Simulation summary

With HSE06 on r2SCAN geometries, we obtain for a Ga atom (bonded to 4 O; 3.32 Å from the defect) at an O vacancy holding two H (charge 0; as two H on metals; the missing O was bonded to 3 In and 1 Zn; nearest metals In at 2.1 Å, In at 2.3 Å, Zn at 2.3 Å, In at 2.4 Å and Zn at 2.9 Å) in amorphous-phase InGaZnO4 (remark: such values missed their lab check; a learned potential made the glass; includes a lasting rearrangement of the glass) a ⁷¹Ga C_Q of 20.0 MHz. With B3LYP-D4/C-PCM, we obtain for the intermediate in the aqueous oxidation of the Si-Si bond of SiHF-Si on an edge of a ten-atom cage cut from silicon and capped with H, as on a (100) face (a cluster model of silicon) by H2O2 (3 further explicit waters, etchant at 1 mol/L, multistep oxidation; at this point: adduct) a distance between the central Si and the leaving Si of 2.369 Å, a new-bond length d(Si–O) of 1.938 Å and an angle of the new bond relative to the bond to the leaving group of 86 deg. Calculations on a single adatom of Cu on Mo(110) with one quarter of its top-layer sites taken by Ir with DFT (PBEsol) (remark: the same calculation in r2SCAN+rVV10 missed its lab check on metal adatoms; the added element's arrangement is assumed) yield an Eb of the adatom relative to the free atom (negative = bound) of -3.790 eV. With r2SCAN+rVV10, we obtain for cerium-doped tetragonal HfO2 (P42/nmc) at 6.25% cation substitution, dopants stacked in consecutive adjacent cation planes normal to the polar structure's b axis (Hf30Ce2O64 supercell, zero stress) an average Bader charge per Ce atom of 2.42 e, an average Bader charge per Hf atom of 2.74 e and an average Bader charge per O atom of -1.36 e. With RPBE//rev-vdW-DF2, we obtain for splitting of Al(CH3)Cl* into co-products AlCl* and CH3* on the (111) face of copper an activation energy from the adsorbed reactant of 0.87 eV. Calculations on Al–Cl bond cleavage in Al(N(CH3)2)Cl2* yielding Al(N(CH3)2)Cl* and Cl* on the Al/Sc termination of Al3Sc(111) with optB88-vdW//rev-vdW-DF2 (remark: the same calculation in rev-vdW-DF2 missed its lab check) yield an activation energy from the adsorbed reactant of 0.33 eV and a TS energy vs. gas-phase reactant of -1.78 eV. With DFT (PBEsol), we obtain for polar orthorhombic ZrO2 (space group Pca2₁) ((001) film, εxx = εyy = +2%) (remark: not checked against measurements) an a lattice parameter of 5.362 Å, a cell length b of 5.152 Å and a lattice parameter c of 5.010 Å. Calculations on the reaction SiHCl3(g) → SiHCl2* + Cl* (dissociative adsorption) at neighbouring atoms of two dimers in one row (bare Ge and bare Ge) on otherwise hydrogen-terminated Si(001) 2x1 surface (surface supercell of 2.36 nm²) with HSE06-D3(BJ)//r2SCAN+rVV10 (remark: not checked against measurements) yield a reactant adsorption energy (negative if bound) of -0.57 eV and a reaction energy relative to the separated reactants of -2.20 eV. Calculations on rhenium incorporated on the hafnium sublattice (ReHf) in monoclinic HfO2 (space group P2_1/c) (spin magnetic moments of 0 and 1 μB in charge states -3 and -4, respectively, metastable in charge state -3) with DFT (r2SCAN) (remark: one charge is never the lowest (negative U); a lower electronic state was found; the host also self-traps holes; such energies were too low in their lab check) yield a vertical emission energy for recombination of a valence band hole with the defect in charge state -4 of 2.55 eV and an optical ionization energy (vertical) for hole detrapping from charge -3 of 4.43 eV. Calculations on the gas-phase reaction SiH(NMe2)3 + NH3 → SiH(NH2)(NMe2)2 + HNMe2 with transition-state theory on r2SCAN-D4//PBE0-D3(BJ) (remark: not checked against measurements; the barrier from the reactants' complex may be much higher) yield a log10 of the pseudo-first-order rate constant in s⁻¹ at 100 Pa of co-reactant and 200 °C of -9.3, a log10 of the pseudo-first-order rate constant in s⁻¹ at 100 Pa of co-reactant and 300 °C of -7.4 and a log10 of the pseudo-first-order rate constant in s⁻¹ at 100 Pa of co-reactant and 400 °C of -6.1. With PBE0-D3(BJ)//ωB97X-D3(BJ), we obtain for gaseous CoO2 (name: cobalt dioxide) (remark: a ground state's spin is unsure) an electronic energy difference (sextet minus quartet) of 0.13 eV. With ωB97M-V/SMD//B3LYP-D4, we obtain for the aqueous cleavage of the Si-O bond of Si(CH3)3-OSi(OH)3 (a cluster model of a silylated oxide or low-k film) by H2O2 (keeping its O-O bond) (extra explicit waters: 3, etchant: 1 M, mechanism: associative) (remark: this method missed its lab check) an electronic part (gas phase) of the Gibbs activation barrier at 25 °C of 54.9 kJ mol⁻¹, a continuum solvation contribution to the Gibbs energy of activation at 25 °C of 14.3 kJ mol⁻¹, a zero-point energy contribution to the Gibbs free energy of activation at 25 °C of 7.5 kJ mol⁻¹, a finite-temperature enthalpy correction to the Gibbs free energy barrier (without ZPVE) at 25 °C of -4.0 kJ mol⁻¹ and a −TΔS‡ at 25 °C of 64.0 kJ mol⁻¹. Calculations on the reaction OH* + PhSH → SPh* + H2O (PhSH = benzenethiol) on methylated a-SiO2 representing SiOCH, with surface densities of 2.8 nm⁻² for Si-CH3 and 1.4 nm⁻² for OH (supercell area of 1.45 nm²) with optB88-vdW//r2SCAN+rVV10 (remark: not checked against measurements; one patch of a glass that a learned potential made; the slab may have a lower form) yield a reaction energy from the separated reactants to the adsorbed products of 0.01 eV, a reaction energy to the fully separated products, referenced to the separated reactants of 0.40 eV, a ΔE_rxn (separated reactants → separated products, surface annealed) of 0.17 eV and a desorption energy of the gaseous by-product of 0.39 eV. With r2SCAN+rVV10, we obtain for tetragonal (P42/nmc) Hf0.5Zr0.5O2 with Si on 6.25% of the cation sites (clamped to the polar phase's (001) plane at -2% biaxial strain, in its own lowest orientation, one quasi-random Hf15Zr15Si2O64 cell) (remark: this method missed its lab check; the tetragonal cell is distorted, and is tetragonal only on average) a ⟨ε^S⟩, static relative permittivity of 25.1, a through-thickness static dielectric constant κ at constant strain, for a film with its fourfold axis along the normal of 20.0, a minimum principal value of the static relative permittivity tensor at fixed strain of 19.8, an intermediate principal clamped static permittivity ε^S of 26.1 and a largest eigenvalue of the static dielectric tensor at fixed strain of 29.5. Calculations on Pca2₁ Hf0.5Zr0.5O2 with 9.38% Ba on cation sites, compensated by vacancies on 4.69% of O sites (unstressed, disorder represented by a single Zr15Hf14Ba3O61 quasirandom cell) with r2SCAN+rVV10 (remark: a more distorted form of the stress-free polar phase is lower) yield a density of 7.845 g/cm3 and an effective frequency of the polar phonons of 272 1/cm. Calculations on an O vacancy close to the interface between SiO2 and 4H-SiC(11-20) (3.0 Å from interface 2 in a-SiO2, coordinated by 2 Si) with hybrid DFT (HSE06) (remark: one site in one model; shallow levels aren't counted) yield a favoured charge state with the Fermi energy at the 4H-SiC VBM of 2 e and a stable charge state for EF at the 4H-SiC conduction band minimum of 0.00 e. With LC-ωPBE-D3(BJ)/SMD//B3LYP-D4, we obtain for the aqueous cleavage of the Si-N bond of Si(NHSiH3)2(NH2)-NH2 (a cluster model of silicon nitride) by HF (3 further explicit waters, etchant at 1 mol/L, associative path) (remark: this method missed its lab check; the change with temperature is unreliable; ωB97M-V's Si-N barriers are far below those from measured etch rates) a log10 of the reaction rate per bond in 1/s from the Eyring equation at 80 °C with 1 M etchant of 9.2. With ωB97M-V without VV10//ωB97X-D3(BJ), we obtain for gaseous GaHMe2 (name: hydridodimethylgallium) (remark: not checked against measurements) a static isotropic electronic polarizability α_iso of 8.45 Å3. With scalar-relativistic Hartree-Fock, we obtain for an isolated pair of neutral Br and Cd atoms (lowest electronic state found, head-on collision, by centre-of-mass energy) (remark: not checked against measurements) a distance of closest approach at 1 eV of 2.006 Å, a distance of closest approach at 3 eV of 1.890 Å, a distance of closest approach at 10 eV of 1.681 Å, a distance of closest approach at 30 eV of 1.434 Å, a distance of closest approach at 100 eV of 1.147 Å and a distance of closest approach at 300 eV of 0.910 Å. With r2SCAN+rVV10, we obtain for Pca2₁ Hf0.5Zr0.5O2 with 12.5% Sc on cation sites, compensated by vacancies on 3.12% of O sites ((001)-oriented film at 0% biaxial strain, single Hf14Zr14Sc4O62 special quasirandom structure) an average Z*_Born(Sc) of 3.93 e, an average Z*_Born(Hf) of 5.19 e, an average Z*_Born(Zr) of 5.28 e and an average Z*_Born(O) of -2.62 e. Calculations on an ordered monolayer of the carboxylic acid C9H18O2 (R-COOH → RCOO* + ½ H2, R = octyl) on adsorbate-free Ru(0001) surface (2-molecule cell, 4.54 molecules/nm²) with r2SCAN+rVV10 on rev-vdW-DF2 geometries (remark: not checked against measurements) yield a reaction energy per molecule relative to the uncoated surface and gas-phase molecules (negative = favorable) of -2.16 eV and a work function Φ of the uncoated substrate of 5.16 eV. With rev-vdW-DF2, we obtain for the elementary step CH3N* → CH3* + N* on the Ni-terminated (100) surface of δ-Ni2Si (axes b < a < c) a C–N distance in the transition state, breaking bond of 2.00 Å, a transition-state imaginary-mode wavenumber with immobile slab atoms, sign dropped of 419 1/cm, a q_Bader(ads) at the TS of -1.23 e and a zero-point energy correction to the forward activation energy of -0.11 eV. With r2SCAN+rVV10, we obtain for rutile-structured TiO2 ((110) film strained 50% of the way to the lattice of SnO2, space group Ima2) (remark: not checked against measurements) a total-energy difference (strained minus stress-free cell) of 88.3 meV per formula unit, a mean in-plane stress σ∥ (tension positive) of 11.8 GPa, a strain applied to the film plane via the basal-plane lattice parameter (tension positive) of 1.78 % and an in-plane misfit strain from the c lattice constant (tensile positive) of 4.24 %. With transition-state theory on rev-vdW-DF2//r2SCAN+rVV10, we obtain for the reaction CH3* + H* → CH4(g) (recombinative desorption) at two bonded surface atoms (Ga-CH3 and N-H) on otherwise clean Al0.25Ga0.75N(10-10) surface (surface supercell of 1.29 nm²) (remark: r2SCAN+rVV10 missed its lab check on barriers; one random arrangement of the alloy) a common logarithm of the reaction rate constant over the barrier (s⁻¹) at T = 700 °C of 1.3, a common logarithm of the reaction rate constant over the barrier (s⁻¹) at T = 900 °C of 3.3 and a common logarithm of the reaction rate constant over the barrier (s⁻¹) at T = 1100 °C of 4.7. Calculations on an ordered monolayer of the thiol C12H23F3S (R-SH → RS* + H*, R = 12,12,12-trifluorododecyl, H* on a surface anion) on bare (0001)-oriented α-Al2O3 substrate with optB88-vdW on rev-vdW-DF2 geometries (remark: this kind of calculation missed its lab check; at one density or more, includes a rearrangement of the surface; at one density or more, a surface atom has sunk, which raises the work function, and another form may be as low) yield a coverage Γ of lowest E per molecule (tested at 2.56, 3.41 and 3.83) of 3.41 molecules/nm². With rev-vdW-DF2, we obtain for the reaction AlCpCl2* → AlCpCl* + Cl* on Al-terminated γ-TiAl(110) an Al–Cl distance in the transition state, breaking bond of 3.33 Å, a transition-state imaginary-mode wavenumber with immobile slab atoms, sign dropped of 45 1/cm, a q_Bader(ads) at the TS of -1.56 e and a zero-point energy correction to the forward activation energy of -0.01 eV. With DFT (PBEsol), we obtain for perovskite SrTiO3 with 2 interstitial H and 1 Sr vacancy in 8 formula units (lowest arrangement found, stress-free, space group Pm, pseudocubic axes a ≤ b ≤ c, single domain at 0 K and fixed strain) (remark: the same calculation in r2SCAN+rVV10 missed its lab check; the cell is polar, so this may be a frozen ferroelectric's response; omits the quantum motion that keeps real SrTiO3 non-polar) an isotropic average of the static dielectric tensor of 123, an a-axis static dielectric constant of 117, a b-axis static dielectric constant of 211 and a static εr along c of 39.7. Calculations on the reaction SiH2Cl* → SiH2* + Cl* (decomposition of an adsorbed fragment; the group's Cl moves to a surface Si atom that is three or more bonds from its site, and its Si atom bonds to a surface Si atom that is two bonds from its site) at the two atoms of one dimer (Si-SiH2Cl and Si-Cl) on Si(001)-2×1 surface with a single subsurface P atom beneath the reactive site, otherwise clean (surface supercell of 2.36 nm²) with transition-state theory on HSE06-D3(BJ)//r2SCAN+rVV10 (remark: r2SCAN+rVV10 missed its lab check on barriers; a state with two lone dangling bonds may have a lower, spin-polarized form) yield a common logarithm of the reaction rate constant over the barrier (s⁻¹) at T = 400 °C of 8.6, a common logarithm of the reaction rate constant over the barrier (s⁻¹) at T = 600 °C of 9.4, a common logarithm of the reaction rate constant over the barrier (s⁻¹) at T = 800 °C of 9.9 and a common logarithm of the reaction rate constant over the barrier (s⁻¹) at T = 1000 °C of 10.3. With PBEsol + Boltzmann transport with a constant mean free path, we obtain for L21 Ni2NbAl (cell and coordinates from the r²SCAN meta-GGA) (remark: the same calculation in r2SCAN missed its lab check; the lattice has imaginary phonons at 295 K in one or more functionals) an initial slope dρ_H/dB of the ordinary Hall resistivity at 295 K (negative if electron-like) of 2.97 ×10⁻¹⁰ m³/C. With r2SCAN on r2SCAN+rVV10 geometries, we obtain for an O atom (bonded to H and C, and to Si of the surface) of intact adsorbed CF3COOH on adsorbate-free CoSi2(111) cut to expose an intact Si-Co-Si sandwich layer (at a coverage of 0.91/nm²) (remark: at best metastable, as a reacted form is lower) a ground-state Bader charge of O of -1.25 e, a QTAIM charge of O in the presence of the core hole, including the hole's charge of -0.81 e and a screening electrons gained by the adsorbate with the core hole (Bader count, which overstates charge transfer) of 0.45. With ωB97M-V/SMD//B3LYP-D4, we obtain for the second transition state for cleavage of the Zr–O bond in the ZrO2 cluster model Zr(OH)3-OZr(OH)3 by H2PO4⁻ in water (3 further explicit waters, etchant at 1 mol/L, a path on which the metal first binds the new group; at this point: H transfer) a WBI of the Zr–O bond to the leaving group of 0.73, an IAO partial charge of the central Zr of 1.80 e and an IAO atomic charge on the departing O atom of -0.85 e. With CCSD(T)//ωB97X-D3(BJ), we obtain for the gas-phase dissociative electron attachment e⁻ + MoMe → Mo⁻ + CH3 (remark: not checked against measurements) a thermochemical onset at 0 K of 1.33 eV.